Computed values

1. Ta2Pd4Au3 (space group C2/m): LDA (remark: doubtful: it includes the strain energy of another functional's geometry) energy of formation -0.37 eV per atom
2. FeMn₃ (space group P6₃/mmc): MS1 (remark: doubtful: it includes the strain energy of another functional's geometry) energy of formation 0.31 eV per atom